Simulation summary

At the r²SCAN+rVV10 with HSE06 band edges level, a sulfur-site vacancy (V_S) in SnInNaS4 (I-4, no. 82) shows a (+2/0) thermodynamic transition level above the valence band edge of 1.15 eV, a (+2/0) thermodynamic transition level below the conduction band edge of 2.03 eV, an acceptor ionization energy (0/−1) of 2.85 eV, a (0/−1) thermodynamic transition level below the conduction band edge of 0.33 eV, a (−1/−2) thermodynamic transition level above the valence band edge of 2.94 eV and a (−1/−2) thermodynamic transition level below the conduction band edge of 0.23 eV. At the r²SCAN with HSE06 band edges level, an antimony atom occupying a tin lattice site (Sb_Sn) in tetragonal rutile SnO2 (remark: further charges may be stable; Its formation energy is below zero at every Fermi level, so either the crystal takes up this defect in bulk, or a competing phase that would limit it isn't listed) shows a (+1/0) thermodynamic transition level above the valence band edge of 2.82 eV and a donor ionization energy (+1/0) of 0.03 eV. As measured, SnO2 (P42/mnm) has a defect level below the conduction band of 0.03 eV (for Sb, donor, Sb on Sn site, approximate). As measured, SnO2 (rutile, P42/mnm) has a defect level below the conduction band of 0.0275 eV (for Sb, donor, donor density 9.4e16 cm-3). At the r²SCAN with HSE06 band edges level, an aluminum atom occupying a zinc lattice site (Al_Zn) in wurtzite-stannite ZnCu2GeS4 (remark: further charges may be stable) shows a (+1/−1) thermodynamic transition level above the valence band edge of 1.54 eV and a (+1/−1) thermodynamic transition level below the conduction band edge of 0.23 eV. At the r²SCAN with HSE06 band edges level, a rubidium-site vacancy (V_Rb) in RbZn4B3O9 (P2/c, no. 13) (remark: further charges may be stable) shows an acceptor ionization energy (0/−1) of 1.26 eV and a (0/−1) thermodynamic transition level below the conduction band edge of 3.50 eV. At the r²SCAN+rVV10 with HSE06 band edges level, tin on the selenium site (Sn_Se) in 1T-SnSe2 (remark: further charges may be stable) shows a (+4/+2) thermodynamic transition level above the valence band edge of 0.94 eV and a (+4/+2) thermodynamic transition level below the conduction band edge of 0.36 eV. At the HSE level, a hafnium self-interstitial (Hf_i) in Hf2Ba3O7 (I4/mmm, no. 139) shows a (+4/+2) thermodynamic transition level above the valence band edge of 4.47 eV and a (+4/+2) thermodynamic transition level below the conduction band edge of 0.71 eV. According to HSE, a lithium atom occupying a zinc lattice site (Li_Zn) in ZnGeAsP (Cc, no. 9) has an acceptor ionization energy (0/−1) of 0.03 eV and a (0/−1) thermodynamic transition level below the conduction band edge of 1.58 eV. At the r²SCAN with HSE06 band edges level, Al on Ge's site in LaGeBO5 (P31) (remark: further charges may be stable) shows an acceptor ionization energy (0/−1) of 1.20 eV and a (0/−1) thermodynamic transition level below the conduction band edge of 4.89 eV. At the r²SCAN with HSE06 band edges level, F on O's site in Ba2CaC6O6N6 (R-3) (remark: further charges may be stable) shows a (+1/−1) thermodynamic transition level above the valence band edge of 3.63 eV and a (+1/−1) thermodynamic transition level below the conduction band edge of 2.40 eV. According to r²SCAN+rVV10 with HSE06 band edges, a carbon-site vacancy (V_C) in AgC6F5 (Cmcm, no. 63) (4c (0, 0.4, 0.25)) (remark: further charges may be stable) has an acceptor ionization energy (0/−1) of 2.12 eV, a (0/−1) thermodynamic transition level below the conduction band edge of 1.88 eV, a (−1/−2) thermodynamic transition level above the valence band edge of 3.54 eV and a (−1/−2) thermodynamic transition level below the conduction band edge of 0.45 eV. According to PBE0, a vacancy of B next to interstitial H in h-BN (P63/mmc) has an acceptor ionization energy (0/−1) of 2.08 eV and a (−1/−2) thermodynamic transition level above the valence band edge of 4.01 eV. According to DD-RSH-CAM, a lanthanum atom occupying a barium lattice site (La_Ba) in Ba6SrZrB6O18 (R-3, no. 148) has a (+1/0) thermodynamic transition level above the valence band edge of 6.35 eV and a donor ionization energy (+1/0) of 1.61 eV. At the HSE level, a fluorine atom occupying an oxygen lattice site (F_O) in Cs3IO5 (Cmcm, no. 63) (Wyckoff position 8g (0.19, 0.75, 0.25)) shows a (+1/0) thermodynamic transition level above the valence band edge of 1.75 eV, a donor ionization energy (+1/0) of 2.22 eV, an acceptor ionization energy (0/−1) of 2.38 eV and a (0/−1) thermodynamic transition level below the conduction band edge of 1.60 eV. At the HSE level, the carbon–molybdenum complex (C_S–Mo_W) in tungstenite (WS2) (P63/mmc, no. 194) shows an acceptor ionization energy (0/−1) of 0.55 eV, a (0/−1) thermodynamic transition level below the conduction band edge of 0.96 eV, a (−1/−2) thermodynamic transition level above the valence band edge of 1.46 eV and a (−1/−2) thermodynamic transition level below the conduction band edge of 0.05 eV. At the r²SCAN with HSE06 band edges level, the hydrogen interstitial (H_i) in HoAl3B4O12 (R32, no. 155) (remark: further charges may be stable; 4f levels left out) shows a (+1/−1) thermodynamic transition level above the valence band edge of 4.57 eV and a (+1/−1) thermodynamic transition level below the conduction band edge of 2.96 eV. According to HSE, an antimony atom occupying a tin lattice site (Sb_Sn) in SnCaSr (Pnma, no. 62) has a (+1/0) thermodynamic transition level above the valence band edge of 0.67 eV and a donor ionization energy (+1/0) of 0.00 eV.